NiFe2B2 [P4/mbm, #127] by r2SCAN meta-GGA => volume 8.6 Å³ per atom
Cu8AuSe6 [R-3] by r2SCAN meta-GGA => absorption of a small sphere in water (400 to 700 nm) 13 μm²/μm³, absorption of a small sphere in water (700 to 1350 nm) 9.5 μm²/μm³
U3Rb3GeSe8 [R-3m, #166] by r²SCAN+rVV10 => sizes of spin moments (with spin-orbit coupling, U) 2.10 μB, net spin moment (with spin-orbit coupling) 6.67 μB per formula unit
Al2S3 [Cc, #9] by r2SCAN meta-GGA => mean Bader basin volume (Al) 5.2 Å³, mean Bader basin volume (S) 33.0 Å³
PuTl3Sb2Te6 [C2/m, #12] by r²SCAN+rVV10 => magnetic moment 0.00 μB per atom
NpPaLiO6 [P-31c, #163] by r2SCAN meta-GGA => mean Bader basin volume (Li) 3.1 Å³, mean Bader basin volume (Pa) 15.9 Å³, mean Bader basin volume (Np) 13.8 Å³, mean Bader basin volume (O) 14.2 Å³
Zr2CaTeO8 [Cmmm, #65] by r2SCAN meta-GGA => bulk over shear modulus 2.11, longitudinal sound speed 7.58 km/s, transverse sound speed 4.08 km/s, mean sound speed 4.56 km/s, Debye temperature 580 K, minimum lattice thermal conductivity 1.6 W/(m K)
C3H4BrCdN3S [P2_1/c, #14] by r²SCAN+rVV10 => electron mass (at 5° from the normal to the bc plane) 0.63 m_e, electron mass (along b) 3.0 m_e, electron mass (at 5° from c) 4.2 m_e
CuLi2As [P6_3/mmc, #194] by r2SCAN meta-GGA => reflectance (450 nm) 39 %, reflectance (550 nm) 33 %, reflectance (633 nm) 32 %, reflectance (650 nm) 32 %
Bi3Rh [Im-3, #204] by r²SCAN+rVV10 => plasma frequency 1.13 eV, rms Fermi velocity 4.75 ×10⁵ m/s, resistivity times mean free path 204 ×10⁻¹⁶ Ω m²
Sn2GaMg3 [C2/c, #15] by r2SCAN meta-GGA => interband ε2 (0.5 eV) 120, interband ε2 (0.75 eV) 68, interband ε2 (1 eV) 45, interband ε2 (1.25 eV) 40, interband ε2 (1.5 eV) 37, interband ε2 (2 eV) 33
ErPt2Si2 [P4/nmm] by r2SCAN meta-GGA (remark: metallic, and in good metals electrons carry most of the heat) => bulk over shear modulus 6.47, longitudinal sound speed 4.13 km/s, transverse sound speed 1.48 km/s, mean sound speed 1.68 km/s, Debye temperature 195 K, minimum lattice thermal conductivity 0.60 W/(m K)
ordered SnSe0.25S0.75 [Pmn2_1, #31] by r²SCAN+rVV10 => nearest neighbours (Sn–S) 2.57 Å, nearest neighbours (Sn–Se) 2.69 Å
Ni3Ca2Si2 [C2/m, #12] by r2SCAN meta-GGA => colour CIELAB (L*) 75, colour CIELAB (a*) 0.00, colour CIELAB (b*) 5, colour CIELAB (C*) 5
Ga3PtCa3Ge2 [P-62m, #189] by r2SCAN meta-GGA => mean Bader basin volume (Ca) 13.4 Å³, mean Bader basin volume (Pt) 27.4 Å³, mean Bader basin volume (Ga) 18.7 Å³, mean Bader basin volume (Ge) 28.8 Å³
Mn3K2Cl8 [R-3m, #166] by r²SCAN+U+rVV10 => nearest neighbours (Mn–Cl) 2.53 Å, nearest neighbours (K–Cl) 3.03 Å
FeTlRbCl5 [C2/c, #15] by r²SCAN+U+rVV10 => energy above hull 74 meV/atom, density 3.56 g/cm³, formation energy with spin-orbit coupling -1.337 eV/atom
GaRuNiNb [I-4m2, #119] by r2SCAN meta-GGA => electrons per atom (filled shells, Nb 4d) 4.2, band centre from the Fermi level (filled shells, Nb 4d) -3.14 eV, electrons per atom (filled shells, Ni 3d) 8.8, band centre from the Fermi level (filled shells, Ni 3d) -2.31 eV, electrons per atom (filled shells, Ru 4d) 7.4, band centre from the Fermi level (filled shells, Ru 4d) -2.77 eV
Tl2Rb3CsBr6 [C2/m, #12] by r²SCAN+rVV10 shifted to the HSE06 gap => onset of direct absorption at 1 per μm 4.61 eV, theoretical onset above band gap 0.06 eV, onset of direct absorption at 10 per μm 5.11 eV, direct absorption at 589 nm 0.00 per μm, efficiency of an ideal solar cell 0.5 μm thick by direct absorption 0.0 %
NaRbTeO4 [P6_3, #173] by r2SCAN meta-GGA => hole mass (in the ab plane) 28 m_e, hole mass (along c) 4.9 m_e
In3RhSc3Ge2 [P-62m, #189] by r2SCAN meta-GGA => plasma frequency 2.75 eV, rms Fermi velocity 4.32 ×10⁵ m/s, resistivity times mean free path 28.9 ×10⁻¹⁶ Ω m², lowest plasma frequency 2.69 eV, highest plasma frequency 2.86 eV, resistivity times mean free path along best axis 23.8 ×10⁻¹⁶ Ω m²
Y2CoS2O14Te2 [P-1, #2] by r²SCAN+U => effective density of valence states at 300 K 5.3e+20 per cm³, distance to the next valence band of its spin 0.07 eV, distance to the valence top of the other spin 0.04 eV
Ni4ZrSc5 [P4/mmm, #123] by r2SCAN meta-GGA => shear modulus 46.3 GPa, Young's modulus 120 GPa, Poisson ratio 0.30, density 5.32 g/cm³, hydrostatic bulk modulus 100 GPa, universal anisotropy index 0.04
Bi2IrMg8 [C2/m, #12] by r2SCAN meta-GGA => plasma frequency 3.40 eV, rms Fermi velocity 5.49 ×10⁵ m/s, resistivity times mean free path 25.3 ×10⁻¹⁶ Ω m², lowest plasma frequency 3.00 eV, highest plasma frequency 3.74 eV, resistivity times mean free path along best axis 22.6 ×10⁻¹⁶ Ω m²
Al2Pt2CoFeTi2 [P-4m2, #115] by r2SCAN meta-GGA => wavelength (dip in reflectance) 610 nm, reflectance (dip in reflectance) 46 %
Sc4As3Te [P6_3/mmc, #194] by r2SCAN meta-GGA => absorption of a small sphere in water (400 to 700 nm) 11 μm²/μm³, absorption of a small sphere in water (700 to 1350 nm) 7.4 μm²/μm³
Rh2KSe4 [P2/m, #10] by r²SCAN+rVV10 => interband ε2 (0.5 eV) 2.1, interband ε2 (0.75 eV) 3.8, interband ε2 (1 eV) 4.7, interband ε2 (1.25 eV) 4.1, interband ε2 (1.5 eV) 9.6, interband ε2 (2 eV) 9.8
CuTiB [Cmcm, #63] by r2SCAN meta-GGA => reflectance (450 nm) 48 %, reflectance (550 nm) 51 %, reflectance (633 nm) 49 %, reflectance (650 nm) 49 %
BiPbPd2 [Cm, #8] by r2SCAN meta-GGA => states at the Fermi level 0.34 per eV per atom
LaYMgZn [F-43m] by r2SCAN meta-GGA => interband ε2 (3 eV) 13, interband ε2 (5 eV) 2.5
C14H13N3O4S2 [P-1] by r²SCAN+rVV10 => mean Bader basin volume (C) 9.4 Å³, mean Bader basin volume (H) 5.7 Å³, mean Bader basin volume (O) 17.0 Å³, mean Bader basin volume (N) 13.5 Å³, mean Bader basin volume (S) 14.8 Å³
Sn3Y4La2O2 [I4/mmm, #139] by r2SCAN meta-GGA => mean Bader charge (La) 1.45 e, mean Bader charge (Y) 1.63 e, mean Bader charge (Sn) -2.14 e, mean Bader charge (O) -1.51 e